DFT results

| Compound | Case | Functional | Remark | Formation energy [eV] |
|---|---|---|---|---|
| cristobalite-like boron orthophosphate | neutral phosphorus-on-boron antisite defect (P_B), 30-atom supercell, referenced to the pure elements | DFT (LDA) | doubtful: it includes the strain energy of another functional's geometry | 5.32 |